Calculated properties

Compound & Space group & Functional & Modulus of elasticity in shear [GPa] & E-modulus [GPa] \\
\hline
Sc2Mg2Zr2Nb4NiAl9 & R-3m & DFT (r2SCAN) & 81 & 197 \\
NiO2 (nickel oxide) & Pnma & r2SCAN+rVV10 & 78 & 195 \\
Cu6Al19Se32 (copper aluminum selenide) & P-4 & DFT (r2SCAN) & 26 & 66 \\
Sc4Zr2Cu8Be12Zn3 & C2/m & DFT (r2SCAN) & 88 & 213 \\